1. Sn2PdCa (space group Cmcm), at the r2SCAN equilibrium geometry, lattice constants ordered a < c < b: GGA-PBEsol ballistic conductance per area (across the (001) plane) 0.457 ×10¹⁵ S/m², ballistic conductance per area (across the (100) plane) 0.377 ×10¹⁵ S/m², ballistic conductance per area (across the (010) plane) 0.397 ×10¹⁵ S/m², ballistic conductance per area (across the (110) plane) 0.397 ×10¹⁵ S/m², ballistic conductance per area (across the (101) plane) 0.432 ×10¹⁵ S/m², ballistic conductance per area (across the (011) plane) 0.480 ×10¹⁵ S/m²
2. Rh3YSi2 (space group Imma), r2SCAN-relaxed structure, c < a < b: LAK ballistic conductance per area (across the (001) plane) 0.138 ×10¹⁵ S/m², ballistic conductance per area (across the (100) plane) 0.281 ×10¹⁵ S/m², ballistic conductance per area (across the (010) plane) 0.139 ×10¹⁵ S/m², ballistic conductance per area (across the (110) plane) 0.244 ×10¹⁵ S/m², ballistic conductance per area (across the (101) plane) 0.209 ×10¹⁵ S/m², ballistic conductance per area (across the (011) plane) 0.142 ×10¹⁵ S/m²